| Compound | Symmetry | Case | Theory | Work function Φ [eV] |
|---|---|---|---|---|
| ThRuAsO | P4/nmm | (112) surface | DFT-r2SCAN | 3.36 |